Q: What does DFT-PBEsol give for AlGaPAs (No. 6)?
A: The heat of formation is -0.43 eV per atom.

Q: What does DFT-PBEsol give for Al5InP4As2 (No. 8)?
A: The volume per atom is 22.0 Å^3/atom.

Q: What does DFT-PBE give for ordered Zr0.5Ti0.5Si (No. 11)?
A: The volume per atom is 16.4 Å^3/atom.

Q: What does vdW-DF-cx give for AgCuAu2Sn2 (Immm) (+2% biaxial strain in the (010) plane) (remark: doubtful: it relaxed to a cell whose proportions differ from the given one's by over 8%)?
A: The calculated E_g is 0.00 eV.